Within DFT-r2SCAN, γ-Sr₂GeSe₄ is found to have a clamped-ion permittivity ε∞ computed with the r2SCAN functional of 5.53.

orthorhombic BaB₂Se₆ [#64] was studied in DFT-r2SCAN, where its clamped-ion permittivity ε∞ computed with the r2SCAN functional equals 5.66.

orthorhombic GeSe₂ [#43] was studied in DFT-r2SCAN, where its clamped-ion permittivity ε∞ computed with the r2SCAN functional equals 6.11.

Within DFT-r2SCAN, Cs5Ga3Se7 [C2/m] is found to have a clamped-ion permittivity ε∞ computed with the r2SCAN functional of 4.05.

In the lab, ZnO (P63mc) shows an electronic permittivity of 3.7 (wurtzite, 298 K). Within DFT-r2SCAN, ZnO is found to have a clamped-ion permittivity ε∞ computed with the r2SCAN functional of 4.45.

rhombohedral Sr₃Sc₄O₉ [#146] was studied in DFT-r2SCAN, where its clamped-ion permittivity ε∞ computed with the r2SCAN functional equals 4.01.

Within DFT-r2SCAN, tetragonal AgCd₂AlO₄ [#121] is found to have a clamped-ion permittivity ε∞ computed with the r2SCAN functional of 4.69.

hexagonal BaAl(BO₃)F₂ [#190] was studied in DFT-r2SCAN, where its clamped-ion permittivity ε∞ computed with the r2SCAN functional equals 2.69.

LiCu2SbS4 [I-42m] was studied in DFT-r2SCAN, where its clamped-ion permittivity ε∞ computed with the r2SCAN functional equals 10.15.

Within DFT-r2SCAN, cubic ordered Cd₀.₂₅Zn₀.₇₅Se [#215] is found to have a clamped-ion permittivity ε∞ computed with the r2SCAN functional of 6.45.

tetragonal Rb₂NaSbSe₄ [#121] was studied in DFT-r2SCAN, where its clamped-ion permittivity ε∞ computed with the r2SCAN functional equals 4.51.

monoclinic K₂HfF₆ [#15] was studied in DFT-r2SCAN, where its clamped-ion permittivity ε∞ computed with the r2SCAN functional equals 2.22.

Within DFT-r2SCAN, langasite-type La₃Ga₅ZrO₁₄ is found to have a clamped-ion permittivity ε∞ computed with the r2SCAN functional of 3.86.

Within DFT-r2SCAN, wurtz-stannite Cu₂CdSiS₄ is found to have a clamped-ion permittivity ε∞ computed with the r2SCAN functional of 6.73.

Within DFT-r2SCAN, La(HCO2)3 [R3m] is found to have a clamped-ion permittivity ε∞ computed with the r2SCAN functional of 2.93.

Within DFT-r2SCAN, rhombohedral AlGeTe [#166] is found to have a clamped-ion permittivity ε∞ computed with the r2SCAN functional of 8.60.